First-principles data

compound & symmetry & system & functional & near-Fermi-level density of states (DOS, window half-width ≈ 0.4 eV) [states/eV per atom] \\
\hline
Co$_3$Ni$_4$Al$_7$ & Pm & neutral interstitial C atom ($\mathrm{C_{i}}$), simulation box of 28 atoms & SOGGA & 0.491 \\